Calculated properties

At the HISS level, Pd₂Mg₃Ca₂ (space group C2/m) shows a density of states N(E) averaged over approximately E_F ± 0.2 eV of 0.391 states/eV per atom. At the LDA level, Ag₅Sr (space group P6/mmm) ((112̄0) plane strained biaxially by +1.5%) shows a density of states N(E) averaged over approximately E_F ± 0.2 eV of 0.399 states/eV per atom.